Simulation summary

DFT-HSE06 gives BSb2Ti6 in P-62m an average DOS within approximately ±0.2 eV of the Fermi level of 0.219 states/eV per atom, a Voigt–Reuss–Hill shear modulus of 90.35 GPa, a VRH-averaged elastic modulus E of 222.8 GPa, an elastic stiffness constant C11 of 267.6 GPa, an elastic stiffness constant C12 of 92.79 GPa and an elastic stiffness constant C13 of 79.87 GPa.

DFT-r2SCAN predicts that the tantalum hafnium carbide Ta3HfC4 in Pmmm has a calculated energy band gap of 0.00 eV.

HSE06+D3 predicts that AgCNO in P21/m (-4.5% uniaxial strain along [100], other dimensions held) has a lowest Γ-point phonon frequency excluding acoustic modes (imaginary reported as negative) of 40.29 cm-1.

DFT-r2SCAN gives Na4S3Se3Zr2 in Cm a cell volume per atom of 23.6 A^3/atom.